compound; space group; system; functional; remark; nearest-neighbour distance d_NN of Mg (neighbour: S), charge 0 [angstrom]
ordered GeSe0.25S0.75; P-1; Mg interstitial (Mg_i), ordered alloy; DD-RSH-CAM; the guest may have taken a host atom's site; 2.45